Computed values

## Ru-Ti compound RuTi (Pm-3m), solute Zn atoms, rich limits set by the pure elements or spontaneous vacancies, ignoring other compounds
r²SCAN results
remark: this method missed its lab check; this route is in doubt
Ru-rich equilibrium activation enthalpy of diffusion via V_Ru, with its most stable site as the zero of energy: 9.26 eV
activation energy for Ru-vacancy-mediated diffusion at equilibrium under Ti-rich conditions, referenced to the most stable site: 5.36 eV